DFT results

C2H8AgAsF6N2 in Pnma by r2SCAN+rVV10 -> quadrupole coupling size (As) 6.28 MHz, highest NQR line (As) 3.14 MHz, field gradient Vzz (N) -5.99 ×10²¹ V/m², field gradient's asymmetry (N) 0.43, quadrupole coupling size (N) 2.96 MHz, highest NQR line (N) 2.54 MHz
NbH$_{10}$C$_4$OS$_2$Cl$_3$ in P1 by r2SCAN+SOC -> valence spin splitting 0.00 meV, conduction spin splitting 1 meV
Sc$_4$RhGe$_8$ in Pmm2 by r2SCAN -> unscreened plasma energy of free electrons 3.82 eV, least unscreened plasma energy over polarisations 2.15 eV, lowest plasmon 16.57 eV, sunlight absorbed by an opaque piece 39 %, daylight through a 10 nm film 22 %, width of hyperbolic range 0.00 eV
La3Ni7Si4 in C2/m by r2SCAN -> electrons per atom (filled shells, La 5d) 2.3, band centre from the Fermi level (filled shells, La 5d) -2.73 eV, electrons per atom (filled shells, La 4f) 0.2, band centre from the Fermi level (filled shells, La 4f) -1.81 eV, electrons per atom (filled shells, Ni 3d) 8.9, band centre from the Fermi level (filled shells, Ni 3d) -2.07 eV
V$_3$Au$_2$ in I4/mmm by r2SCAN -> elastic constant (C11) 198 GPa, elastic constant (C12) 111 GPa, elastic constant (C13) 130 GPa, elastic constant (C33) 176 GPa, elastic constant (C44) 70.3 GPa, elastic constant (C66) 72.5 GPa
Ca$_2$CuPdN$_2$ in Pmmm by r2SCAN -> formation energy -0.64 eV per atom
TiTaInC in P$\bar{3}$m1 by r2SCAN -> electrons per atom (filled shells, Ti 3d) 2.8, band centre from the Fermi level (filled shells, Ti 3d) -2.35 eV, electrons per atom (filled shells, Ta 5d) 3.9, band centre from the Fermi level (filled shells, Ta 5d) -3.47 eV, electrons per atom (filled shells, In 5s) 1.1, band centre from the Fermi level (filled shells, In 5s) -5.90 eV
Cr$_2$ZrO$_8$ in P$\bar{3}$m1 by r2SCAN+rVV10 -> distance to the next valence band 0.00 eV
tetragonal ScFeNi₂C in P4/mmm, No. 123 by r2SCAN -> interband ε2 (3 eV) 12, interband ε2 (5 eV) 9.2
BaSrAuI in R3m by r2SCAN+rVV10 shifted to the HSE06 gap -> refractive index at 589 nm (across c) 0.96, refractive index at 589 nm (along c) 2.23
ScHfV2O6 in P1 by r2SCAN+U -> elastic constant (C44) 97.6 GPa, elastic constant (C55) 93.5 GPa, elastic constant (C66) 76.6 GPa, elastic constant (C14) -4.4 GPa, elastic constant (C15) 0.2 GPa, elastic constant (C16) -4.1 GPa
Y3NiSn5 in P-62m by r2SCAN -> permittivity at 633 nm (ε1) -2.7, permittivity at 633 nm (ε2) 21
TaNi$_6$Zn$_5$ in Cmmm by r2SCAN -> interband ε2 (3 eV) 15, interband ε2 (5 eV) 8.7
Ag$_3$Ni$_2$F$_7$ in I4/mmm by HSE06 -> sizes of the largest moments within atomic spheres (Ni) 1.74 μB
Mg$_4$In$_3$Bi in Pmma by r2SCAN -> unscreened plasma energy of free electrons 6.40 eV, least unscreened plasma energy over polarisations 5.88 eV, lowest plasmon 11.56 eV, plasmonic quality −ε1/ε2 at 633 nm 1.1, sunlight absorbed by an opaque piece 17 %, daylight through a 10 nm film 16 %
Rb$_3$Ag$_3$MgBr$_8$ in R$\bar{3}$m by r2SCAN+rVV10 -> distance to the next valence band 0.00 eV